Simulation summary

r2SCAN (Freysoldt) gives AlGaN with 33% Al content doped with 10^19.5 cm⁻³ of silicon and grown at 900 °C under Δμ(N) = −1 eV a log₁₀(n/cm⁻³) of 19.37, a log10 of the total cation vacancy concentration (free and bound) in cm⁻³ of 18.45 and a donor supersaturation of 0.530 eV. r2SCAN+rVV10 gives luzonite Ga3AlAs4 (P-43m) a magnetic moment of 0.00 μB/atom.